First-principles data

At the OFR2 level, Bi substituting for Se (site 2 of 3) in Ga8Te4Se3S (P1) (1 in 6) (remark: doubtful: it includes the strain energy of another functional's geometry) shows a substitution energy of 1.8 eV.

According to GGA-PBEsol, an indium-on-zinc substitution (In_Zn) in Y₅Zn₂Bi (I4/mcm) (1 in 8) has a substitution energy of -0.3 eV.

According to GGA-PBEsol, As substituting for Ru (site 2 of 2) in 9R-BaRuO3 (R-3m) (1 in 6) has a substitution energy of 0.0 eV.

At the WC level, a nitrogen-on-phosphorus substitution (N_P) (site 7 of 7) in In₅Al₃P₇Sb (Pm) (1 in 14) (remark: doubtful: it includes the strain energy of another functional's geometry) shows a substitution energy of 0.8 eV.

According to r²SCAN, Sb substituting for Sn in Ca6Sn2NF (I4/mmm) (1 in 6) has a substitution energy of -0.2 eV.

At the WC level, a strontium-on-calcium substitution (Sr_Ca) (4-fold site) in Ca₄PdN₂ (Cmcm) (1 in 16) (remark: doubtful: it includes the strain energy of another functional's geometry) shows a substitution energy of 0.2 eV.

At the MACE-MPA-0 (machine-learned potential) level, Al substituting for Fe in Fe2GaSi (P4/mmm) (1 in 16) shows a substitution energy of 0.9 eV.

At the GGA-PBEsol level, an arsenic-on-germanium substitution (As_Ge) (site 2 of 2) in V₁₂SnGe₃ (Pmmm) (1 in 6) shows a substitution energy of -0.5 eV.

At the DFT-LDA level, a cadmium-on-silver substitution (Cd_Ag) in La₂RuAgC (P4/mmm) (1 in 6) (remark: doubtful: it includes the strain energy of another functional's geometry) shows a substitution energy of -0.2 eV.

According to r2SCAN-L, a potassium-on-bismuth substitution (K_Bi) in GeBi₂Te₄ (R3̄m) (1 in 8) (remark: doubtful: it includes the strain energy of another functional's geometry) has a substitution energy of 0.0 eV.

At the r2SCAN+D3(BJ)-ATM level, a magnesium-on-lithium substitution (Mg_Li) in Li₂LaAlO₄ (I4̄2m) (1 in 8) shows a substitution energy of 2.3 eV.

According to r2SCAN-L, a bromine-on-boron substitution (Br_B) in CrB-type NiB (1 in 12) (remark: doubtful: it includes the strain energy of another functional's geometry) has a substitution energy of 6.4 eV.

According to GGA-PBEsol, a tungsten-on-tantalum substitution (W_Ta) (site 1 of 2) in TaRh (Pmma) (1 in 12) has a substitution energy of 0.6 eV.

At the r²SCAN level, Cu substituting for Pt (next to 8 Pt and 4 V) in TiVPt6 (P4/mmm) (1 in 24) shows a substitution energy of 0.6 eV.

At the DFT-LDA level, a tellurium-on-arsenic substitution (Te_As) in Ga₇AlP₆As₂ (Cmm2) (1 in 4) (remark: doubtful: it includes the strain energy of another functional's geometry) shows a substitution energy of 1.3 eV.

According to GGA-PBEsol, a gallium-on-silicon substitution (Ga_Si) in LiInSi₂O₆ clinopyroxene (1 in 8) (remark: doubtful) has a substitution energy of 5.6 eV.

At the PET-OMat-S (machine-learned potential) level, a tantalum-on-gallium substitution (Ta_Ga) (site 2 of 2) in α′-Ga₂S₃ (Cc) (1 in 12) shows a substitution energy of 1.3 eV.

At the HSE level, a phosphorus-on-selenium substitution (P_Se) (site 1 of 2) in Zn₅SSe₂Te₂ (Cm) (1 in 6) (remark: doubtful: it includes the strain energy of another functional's geometry) shows a substitution energy of 2.3 eV.

At the r²SCAN level, a bromine-on-selenium substitution (Br_Se) in Sc₄As₃Se (Pm3̄m) (1 in 4) shows a substitution energy of 1.3 eV.

According to r²SCAN, a gallium-on-tin substitution (Ga_Sn) (site 1 of 2) in Pb₂Sn₄S₃Se₃ (P2/m) (1 in 8) (remark: doubtful: the cells may differ in a second way, such as a distortion that only some of them made, so their differences needn't come from the stated change) has a substitution energy of 0.3 eV.

According to GGA-PBEsol, Mn substituting for Ti (site 2 of 3) in Ti5Ru6Zn (C2/m) (1 in 10) has a substitution energy of 1.7 eV.

According to MACE-MPA-0 (machine-learned potential), Ge substituting for In (site 2 of 4) in InGaN2 (Cm) (1 in 8) has a substitution energy of -0.1 eV.

At the GGA-PBEsol level, vanadium on a lattice site in hexagonal diamond Si (P6₃/mmc) (1 in 36) shows a substitution energy of 3.0 eV.

According to GGA-PBEsol, a nitrogen-on-phosphorus substitution (N_P) (next to 3 Al and 1 In) in InAl₃PAs₃ (P3m1) (1 in 6) has a substitution energy of 0.8 eV.